Computed values

Task: estimate the r2SCAN result for BaSr3Au2 (C2/m).
Answer: ħω_p 1.84 eV, √⟨v_F²⟩ 2.92 ×10⁵ m/s, resistivity–mean free path product (ρλ) 46.2 ×10⁻¹⁶ Ω m², smallest principal plasma frequency 1.80 eV, largest principal value of ω$_{p}$ 1.92 eV and ρλ product along the best axis 45.1 ×10⁻¹⁶ Ω m²

Task: estimate the r2SCAN result for Sc$_{6}$Rh$_{5}$Al (Immm, No. 71).
Answer: ħω_p 3.06 eV, √⟨v_F²⟩ 3.94 ×10⁵ m/s, resistivity–mean free path product (ρλ) 22.1 ×10⁻¹⁶ Ω m², smallest principal plasma frequency 2.96 eV, largest principal value of ω$_{p}$ 3.14 eV and ρλ product along the best axis 21.0 ×10⁻¹⁶ Ω m²

Task: estimate the r2SCAN result for Sc$_{2}$PdZn$_{6}$ (C2/m, No. 12).
Answer: ħω_p 4.00 eV, √⟨v_F²⟩ 4.79 ×10⁵ m/s, resistivity–mean free path product (ρλ) 15.7 ×10⁻¹⁶ Ω m², smallest principal plasma frequency 3.41 eV, largest principal value of ω$_{p}$ 4.54 eV and ρλ product along the best axis 12.2 ×10⁻¹⁶ Ω m²

Task: estimate the r2SCAN result for Ca$_{6}$Pd$_{3}$Ag (P2$_{1}$/m, No. 11).
Answer: ħω_p 2.26 eV, √⟨v_F²⟩ 3.16 ×10⁵ m/s, resistivity–mean free path product (ρλ) 33.2 ×10⁻¹⁶ Ω m², smallest principal plasma frequency 2.11 eV, largest principal value of ω$_{p}$ 2.42 eV and ρλ product along the best axis 30.8 ×10⁻¹⁶ Ω m²

Q: What does r2SCAN+rVV10 give for Ni$_{3}$PdSe$_{8}$ (C2/m, No. 12)?
A: The ħω_p is 2.85 eV, the √⟨v_F²⟩ is 4.43 ×10⁵ m/s, the resistivity–mean free path product (ρλ) is 27.5 ×10⁻¹⁶ Ω m², the smallest principal plasma frequency is 2.64 eV, the largest principal value of ω$_{p}$ is 3.04 eV and the ρλ product along the best axis is 24.4 ×10⁻¹⁶ Ω m².

Task: estimate the r2SCAN result for LaAuGa$_{3}$ (Cmcm, No. 63).
Answer: ħω_p 5.19 eV, √⟨v_F²⟩ 7.75 ×10⁵ m/s, resistivity–mean free path product (ρλ) 14.9 ×10⁻¹⁶ Ω m², smallest principal plasma frequency 4.62 eV, largest principal value of ω$_{p}$ 5.49 eV and ρλ product along the best axis 13.7 ×10⁻¹⁶ Ω m²

Task: estimate the r2SCAN result for Hf$_{3}$NiIr$_{2}$ZnAl$_{2}$ (Amm2, No. 38).
Answer: ħω_p 3.32 eV, √⟨v_F²⟩ 3.55 ×10⁵ m/s, resistivity–mean free path product (ρλ) 17.4 ×10⁻¹⁶ Ω m², smallest principal plasma frequency 2.02 eV, largest principal value of ω$_{p}$ 4.83 eV and ρλ product along the best axis 8.54 ×10⁻¹⁶ Ω m²

Task: estimate the r2SCAN result for Mo$_{4}$AlGeC$_{2}$ (P$\bar{6}$m2, No. 187).
Answer: ħω_p 4.68 eV, √⟨v_F²⟩ 4.55 ×10⁵ m/s, resistivity–mean free path product (ρλ) 11.1 ×10⁻¹⁶ Ω m², smallest principal plasma frequency 1.95 eV, largest principal value of ω$_{p}$ 5.57 eV and ρλ product along the best axis 8.08 ×10⁻¹⁶ Ω m²